Q: What does r2SCAN+rVV10 give for the band of the O-H stretch of OH bonded to Hf (the higher in wavenumber of 2 such; one mode per cell) at the reacting site before the step O-H* + O-Hf(OH)3* → (O)2Hf(OH)2* + H2O (earlier: HfCl4 binds at O-H and loses Cl as HCl, then H2O replaces the grafted group's Cl with OH, releasing HCl (three times)) on amorphous SiO2 surface model (OH coverage = 4.1 nm⁻²) (1.5 nm² cell) (remark: such values missed their lab check in r2SCAN+rVV10; one small patch, and a learned potential made the glass)?
A: The band position (harmonic approximation) is 3942 1/cm, the fundamental frequency in the Morse oscillator model is 3757 1/cm and the harmonic frequency with H replaced by D is 2875 1/cm.